First-principles data

Formula; Space group; System; Method; Remark; Result
trigonal NbW2MoS8; P3m1; +2.4% uniaxial strain along [1-100]; HSE06; -; density of states within about 0.4 eV of the Fermi energy 0.169 states/eV per atom
bilayer nickelate La326; -; at 4 GPa; PBEsol; -; density of states within about 0.4 eV of the Fermi energy 0.464 states/eV per atom
AgAlTe2; Amm2; -; r²SCAN; -; density of states within about 0.4 eV of the Fermi energy 0.146 states/eV per atom
monoclinic Ni3AuIn5Sn3; Cm; -; PBEsol; -; density of states within about 0.4 eV of the Fermi energy 0.384 states/eV per atom
monoclinic Co2PdPtMn8; C2/m; on the lattice of Co2PdPtNi8; optPBE-vdW; doubtful: the run may have ended in a false, metastable or unconverged electronic or spin state; "density of states within about 0.4 eV of the Fermi energy 1.546 states/eV per atom; spin polarization near EF 3.86 %; largest local magnetic moment (spin contribution) 0.414 μ_B"
orthorhombic Mg2In4AlZnSn4; I222; -1.5% biaxial strain in the (010) plane, other dimensions held; r2SCAN+D3(BJ)+SOC; doubtful; density of states within about 0.4 eV of the Fermi energy 0.333 states/eV per atom
Sn2Ge2C3; R3m; -; r²SCAN; -; density of states within about 0.4 eV of the Fermi energy 0.220 states/eV per atom
LaCuSb; P63/mmc; -; PBEsol; -; density of states within about 0.4 eV of the Fermi energy 0.243 states/eV per atom